r2SCAN+rVV10 predicts that the etch step (*Ge)(*Si)(*SiH)GeH + H(g) → (*Si)(*SiH)GeH2 + *Ge• (H• breaking the Ge-Ge back bond) on dimerized Si0.5Ge0.5(100)-(2×1) with all dimer atoms singly capped by hydrogen (at a site with one Ge that starts bonded to H at 1.54, Si at 2.40, Si at 2.46 and Ge at 2.44 Å, whose 2.44 Å bond breaks, 1.22 nm² cell) (remark: one random arrangement of the alloy) has a zero-point correction to the reaction energy (from the separated reactants to the product) of 0.19 eV.